compound  space group  case  functional  remark  lattice thermal conductivity at 300 K (free paths limited by boundaries to 20 nm) [W/(m K)]  lattice thermal conductivity at 300 K (free paths limited by boundaries to 100 nm) [W/(m K)]  lattice thermal conductivity at 300 K (free paths limited by boundaries to 1000 nm) [W/(m K)]
3C-SiC  No. 216  Ag$_{C}$ center, net charge +3 per defect, number density 1 x 10^20/cm^3, scattering by free charge carriers excluded  r2SCAN + T-matrix and Boltzmann transport  this method missed its lab check on dopants that give free carriers; the defect's scattering is probably a little low  29.0  64.3  113